Simulation summary

tetragonal Al2SbAs (I-42d)
functional: r2SCAN and r2SCAN+rVV10
electronic permittivity: 9.37
ionic permittivity: 1.68
refractive index: 3.06
birefringence: 0.000
reflectance below the gap: 0.257
electronic polarisability: 18.1 Å³ per formula unit

tetragonal SmBi2O4Cl (P4/mmm)
functional: DFT-r2SCAN
electronic permittivity: 5.14
ionic permittivity: 22.2
refractive index: 2.27
birefringence: 0.159
reflectance below the gap: 0.150
electronic polarisability: 19.0 Å³ per formula unit

monoclinic Sr2(PO4)I (P2_1/c)
functional: DFT-HSE06
electronic permittivity: 2.91
refractive index: 1.71
birefringence: 0.039
reflectance below the gap: 0.068
electronic polarisability: 14.8 Å³ per formula unit

monoclinic strontium tantalum oxide Sr3Ta2O8 (C2/c)
functional: DFT-HSE06
electronic permittivity: 3.34
refractive index: 1.83
birefringence: 0.041
reflectance below the gap: 0.086
electronic polarisability: 20.8 Å³ per formula unit